Calculated properties

| formula | symmetry | theory | volume [Å³/atom] |
|---|---|---|---|
| Ca$_{3}$SbBr$_{3}$ | #221 | r²SCAN+D3(BJ) | 31.8 |